Simulation summary

compound & space group & functional & result \\
\hline
Be₂(HPO₃)(H₂PO₂)₂ & Cm & DFT-PBE & cell volume per atom 21.2 Å³ per atom \\
CsAgCl₂ & P4/mbm & DD-RSH-CAM with spin-orbit coupling & calculated E_g^dir − E_g (DD-RSH-CAM) 0.26 eV \\